First-principles data

* ZrMo2NbN4 [#123]: HSE06 theoretical bandgap 0.00 eV
* InGaPSb [P3m1]: HSE06 theoretical bandgap 0.00 eV
* NbVW [#129]: vdW-DF2 theoretical bandgap 0.00 eV
* Ag3AuSn2 [#164], using the Pd3AuSn2 cell parameters: LDA theoretical bandgap 0.00 eV
* CaAgCuSi2 [F222]: LDA (VWN) theoretical bandgap 0.00 eV
* ScTiP2 [R-3m]: HSE06 theoretical bandgap 0.00 eV
* Ti4N3 [R-3m]: HSE06 theoretical bandgap 0.00 eV
* Hg4Zn2S3Se3 [#156], under biaxial strain of -0.75% in the (0001) plane: HSE06 theoretical bandgap 0.42 eV